Simulation summary

Within DFT-r2SCAN, monoclinic AlIn4PAs4 (No. 8) (+2% biaxial strain in the (001) plane) is found to have a cell length a of 14.30 Å, a b-axis length of 4.303 Å, a lattice constant c of 10.34 Å, a calculated density of 4.981 g cm⁻³, an average distance from each atom to its closest neighbor of 2.565 Å and a shortest P–X distance (X in the first shell) of 2.473 Å.

Within r2SCAN+D3(BJ), Ta2O5 (P-1) (remark: doubtful) is found to have a reciprocal of the direction-averaged inverse hole effective mass of 3.030 mₑ.